Task: estimate the r2SCAN result for the (100) tetragonal Rb<sub>2</sub>NiBr<sub>5</sub> surface (I4mm) (d<sub>slab</sub> = 14.9 Å).
Answer: magnetic moment 0.12 μ_B/atom